First-principles data

Task: estimate the PBEsol result for wurtzite beryllium oxide (+0.75% equibiaxial strain in (11-20)).
Answer: total energy per atom referenced to zero strain 0.933 meV/atom and mean in-plane stress σ_∥ (positive = tensile) 3.673 GPa

Q: What does r2SCAN+rVV10 give for In3GaTe2SeS (Cm) (+4.5% shear strain between [001] and [010])?
A: The total energy per atom referenced to zero strain is 4.639 meV/atom and the shear stress is 1.054 GPa.

Q: What does LDA give for NaYIn2Br6 (R3) (sheared by +3.6% between the [0001] and [11-20] axes)?
A: The total energy per atom referenced to zero strain is 0.778 meV/atom and the shear stress is 0.223 GPa.

Task: estimate the vdW-DF-cx result for NiO2 (nickel dioxide) (P6_3mc) (-0.75% equibiaxial strain in (0001)) (remark: doubtful: it relaxed to a cell whose proportions differ from the given one's by over 8%).
Answer: total energy per atom referenced to zero strain 1.292 meV/atom and mean in-plane stress σ_∥ (positive = tensile) -3.030 GPa

Q: What does MACE-MPA-0 (machine-learned potential) give for herzenbergite (tin monosulfide) (+1.5% equibiaxial strain in (001))?
A: The total energy per atom referenced to zero strain is 0.904 meV/atom and the mean in-plane stress σ_∥ (positive = tensile) is 0.368 GPa.

Task: estimate the PBEsol result for NaBi2TaO6 (R3) (+1.5% equibiaxial strain in (10-10)).
Answer: total energy per atom referenced to zero strain 1.625 meV/atom and mean in-plane stress σ_∥ (positive = tensile) 1.192 GPa

Task: estimate the WC result for CsH2I (Pmmn) (+2.4% equibiaxial strain in (001)).
Answer: total energy per atom referenced to zero strain 1.535 meV/atom and mean in-plane stress σ_∥ (positive = tensile) 0.331 GPa

Task: estimate the rigid-ion Morse (force field) result for ordered Mg0.75Zn0.25O (Pmmm) ((001) in-plane biaxial strain of +2.4%, no out-of-plane cell relaxation).
Answer: total energy per atom referenced to zero strain 13.10 meV/atom and mean in-plane stress σ_∥ (positive = tensile) 8.761 GPa

Q: What does SevenNet-l3i5 (machine-learned potential) give for Cu2SiS3 (Cmc2_1) (-2% equibiaxial strain in (001))?
A: The total energy per atom referenced to zero strain is 6.751 meV/atom and the mean in-plane stress σ_∥ (positive = tensile) is -3.093 GPa.

Task: estimate the PET-OMat-S+D3(BJ) (machine-learned potential) result for YScIn2N4 (Pmm2) (-3% [001] uniaxial strain, lateral dimensions fixed).
Answer: total energy per atom referenced to zero strain 12.31 meV/atom and σ (uniaxial, tension positive) -10.60 GPa

Q: What does PET-MAD-S 1.6 (machine-learned potential) give for CoGe2 (cobalt digermanide) (Cmce) (-1.5% equibiaxial strain in (100))?
A: The total energy per atom referenced to zero strain is 5.191 meV/atom and the mean in-plane stress σ_∥ (positive = tensile) is -3.937 GPa.

Q: What does r2SCAN+D3(BJ) give for cubic strontium chloride (uniaxially strained by -0.8% along [110])?
A: The total energy per atom referenced to zero strain is 0.188 meV/atom and the σ (uniaxial, tension positive) is -0.267 GPa.